* a-InGaZnO$_{4}$ containing one V_O, 168-atom cell, configuration 7: DD-PBE0 + transition-state theory with r²SCAN prefactors (remark: a learned potential made the glass; not checked against measurements; corrected for the glass's own relaxation) activation energy for defect diffusion (charge +2, 100–400 °C) 1.54 eV, log10 of the diffusion pre-exponential factor D$_{0}$ in cm²/s, charge state +2, 100 to 400 °C -0.5